DFT results

HISS gives the (100) surface plane of Ta5Pt in C2/m (9.6 Å thick) a theoretical E_gap of 0.00 eV.
HSE gives the (001) surface of La4RhIn in C2/c (5.6 Å film) a theoretical E_gap of 0.00 eV.
r²SCAN gives the (100) surface plane of ferrous sulphate in Pmn2_1 (5.9 Å thick) (remark: not the ground state) a theoretical E_gap of 1.29 eV.
HSE03 predicts that a (101)-oriented slab of YNi2Cu4 (approximately 8 Å thick, indexed in the unit cell of the ordered structure) has a theoretical E_gap of 0.00 eV.
GGA-PBEsol gives Ru2Co2CuAl5 in P4/mmm a theoretical E_gap of 0.00 eV.
HSE gives a (100)-oriented slab of TlCu3Se2 (approximately 14 Å thick) a theoretical E_gap of 0.75 eV.
HSE predicts that the (11-20) surface plane of La3Bi2Te in P-3m1 (4.6 Å thick) has a theoretical E_gap of 0.00 eV.
HSE gives beta-zirconium(IV) molybdate a theoretical E_gap of 4.35 eV.
GGA-PBEsol gives Ta2WN3 in P-6m2 a theoretical E_gap of 0.00 eV.
HSE03 gives the (100) surface plane of SrScP in P4/nmm (22.9 Å thick) a theoretical E_gap of 0.00 eV.
GAM gives the (110) surface plane of CoPt2 in I4/mmm (9.6 Å thick) a theoretical E_gap of 0.00 eV.
HSE gives the (10-10) surface of Sr2PtIn6 in P-3m1 (17.1 Å film) a theoretical E_gap of 0.00 eV.